Calculated properties

The reaction Si-Si + HBr → Si-Br + H-Si of one molecule with one Si-Si bond in amorphous SiC:H dielectric whose H atomic fraction is 42% (represented by Si₄₀C₄₄H₆₀) (at one 2.31 Å bond picked as typical, with the attacked Si bonded to 1 H, 2 C and 1 Si, and the leaving Si to 2 C and 2 Si at angles of 103°, 113° and 114° to the bond, in the product) was studied in r2SCAN+rVV10 (remark: the glass is a bond-switching model), where its Si(attacked)–Si(leaving) distance equals 3.51 angstrom, its Si–Br distance (attacked atom to the molecule's Br) equals 2.20 angstrom, its distance between the Br of the molecule and the transferred H equals 3.07 angstrom and its distance between the leaving-group silicon and the transferring hydrogen equals 1.46 angstrom.